| formula | symmetry | method | remark | mixing energy relative to Sc2V2O7 and Sc2Nb2O7 in the C2/m structure [meV atom⁻¹] |
|---|---|---|---|---|
| Sc2NbVO7 | Cm | HISS | doubtful: the cell and its end members may not have kept one structure | -173.0 |